Computed values

| Compound | System | Functional | Remark | Result |
|---|---|---|---|---|
| amorphous SiO2 with 4.1 OH/nm² | reaction O-SiH3* + H2O → O-SiH2(OH)* + H2 (co-reactant's ligand exchange; following O-H* + SiH3(NiPr2) → O-SiH3* + HNiPr2; the grafted Si is bonded to one O of the surface), 1.45 nm² surface cell | ωB97M-V//r2SCAN+rVV10 | not checked against measurements; one patch of a glass that a learned potential made | adsorption energy prior to reaction, negative for binding -0.61 eV; reaction energy from separated reactants to separated products -1.22 eV; E(adsorbed products) − E(separated reactants), before desorption -1.26 eV; desorption energy E_des (gaseous product) 0.04 eV |
| F-Si(100) surface (2×1, 1 F on each dimer atom) | etch step (*Si)2(*SiF)Si• + CH3Cl(g) → (*Si)2(*SiF)SiCl + CH3(g) (the dangling bond taking Cl from CH3Cl), 1.18 nm² surface cell | RPBE//r2SCAN+rVV10 | not checked against measurements | pre-reaction adsorption energy (negative = favorable) 0.22 eV; reaction energy from separated reactants to separated products -0.18 eV; reaction energy ΔEr (free reactants to adsorbed products, desorption excluded) -0.14 eV; desorption energy E_des of the volatile product -0.04 eV |
| β-Si3N4(0001) with a mixed termination of 6.0 NH2 nm⁻² and 6.0 NH nm⁻² | etch step (*N)2(*NH)Si(CF3) + HCl(g) → (*N)2(*NH)SiCl + CHF3(g) (HCl replacing CF3), 1.50 nm² surface cell | HSE06-D3(BJ)//r2SCAN+rVV10 with a CCSD(T) cluster correction | not checked against measurements | pre-reaction adsorption energy (negative = favorable) -0.21 eV; reaction energy from separated reactants to separated products -1.34 eV; reaction energy ΔEr (free reactants to adsorbed products, desorption excluded) -1.66 eV; desorption energy E_des of the volatile product 0.32 eV |
| 4H-SiC(000-1) with all other sites capped by H | reaction C2H2(g) → C2H2* (addition to dangling bonds; one C atom bonds to the bare site) at a bare C atom, neighbouring C site occupied by H, cell area 0.98 nm² | r2SCAN+rVV10 | not checked against measurements | adsorption energy prior to reaction, negative for binding -0.22 eV; reaction energy from separated reactants to product -1.38 eV |
| fluorinated monoclinic HfO2(-111), with 18.3 F per nm² | ligand transfer F* + Si(CH3)4 → CH3* + SiF(CH3)3, which hands CH3 to a top Hf atom (originally bonded to 5 F and 3 O), 1.31 nm² cell | ωB97M-V//r2SCAN+rVV10 | not checked against measurements; the starting site has a lower form; the surface is metastable, as it has a lower form | pre-reaction adsorption energy, negative for a bound state -0.44 eV; energy of reaction from isolated reactants to desorbed products, with the surface in its most stable structure found 0.66 eV |
| clean Si(001)-2×1 with its top two layers of Ge | reaction GeH4(g) → GeH3* + H* (dissociative adsorption) at the two atoms of one dimer (bare Ge and bare Ge), 2.36 nm² surface cell | RPBE//r2SCAN+rVV10 | not checked against measurements | adsorption energy prior to reaction, negative for binding 0.07 eV; reaction energy from separated reactants to product -0.91 eV |
| clean Ge(111)-2x2, adatom model | reaction Si2H6(g) → Si2H5* + H* (dissociative adsorption; Si2H5 goes to the Ge rest atom and H to the Ge adatom) at an adatom and the nearest rest atom (bare Ge and bare Ge), 1.66 nm² surface cell | r2SCAN+rVV10 | not checked against measurements | adsorption energy prior to reaction, negative for binding -0.36 eV; reaction energy from separated reactants to product -1.06 eV |
| TiN(100) clean surface | reaction MoCl5 → MoCl4* + Cl* (dissociative adsorption), 1.16 nm² surface cell | rev-vdW-DF2//r2SCAN+rVV10 | not checked against measurements; its electronic state is in doubt | adsorption energy prior to reaction, negative for binding -5.70 eV |